With r2SCAN, we obtain for ScB4 (space group P4/mbm) a near-Fermi-level density of states (DOS, window half-width ≈ 0.4 eV) of 0.123 states/eV per atom.

With HISS, we obtain for neutral Va_Ir in SrIrIn₆ (space group No. 51) (32-atom cell) a near-Fermi-level density of states (DOS, window half-width ≈ 0.4 eV) of 0.304 states/eV per atom.

With r²SCAN+SOC, we obtain for LaY₂Ni₄Zn₂ (space group No. 12) a near-Fermi-level density of states (DOS, window half-width ≈ 0.4 eV) of 0.658 states/eV per atom.

Calculations on Sc₂Zr₆SO (space group No. 225) with WC yield a near-Fermi-level density of states (DOS, window half-width ≈ 0.4 eV) of 0.831 states/eV per atom.

Calculations on Cd_Mo in MoAl₅ (space group No. 167) (1 in 8) with HSE06 yield a near-Fermi-level density of states (DOS, window half-width ≈ 0.4 eV) of 0.261 states/eV per atom.

Calculations on Pt_Au (site 3 of 4) in Pd₃Au₇ (space group No. 12) (14.3% Pt) with PBEsol yield a near-Fermi-level density of states (DOS, window half-width ≈ 0.4 eV) of 0.629 states/eV per atom.

Calculations on BaBi₄O₆Cl₂ (space group No. 139) with optB86b-vdW yield a near-Fermi-level density of states (DOS, window half-width ≈ 0.4 eV) of 0.155 states/eV per atom.

Calculations on Ni_Fe in Fe₂TlS₂ (space group No. 139) (1 in 10) with r2SCAN yield a near-Fermi-level density of states (DOS, window half-width ≈ 0.4 eV) of 0.637 states/eV per atom.

Calculations on TaWN (space group No. 156) with r2SCAN yield a near-Fermi-level density of states (DOS, window half-width ≈ 0.4 eV) of 0.608 states/eV per atom.

Calculations on Sc_Nb in Nb₂Mo₂C₃ (space group No. 12) (1 in 8) with r²SCAN+SOC yield a near-Fermi-level density of states (DOS, window half-width ≈ 0.4 eV) of 0.380 states/eV per atom.

With MS2, we obtain for Sr₂TaNbO₆ (space group No. 123) a near-Fermi-level density of states (DOS, window half-width ≈ 0.4 eV) of 0.242 states/eV per atom.

Calculations on Au₂AgAlTe₄ (space group No. 121) with PBEsol yield a near-Fermi-level density of states (DOS, window half-width ≈ 0.4 eV) of 0.513 states/eV per atom.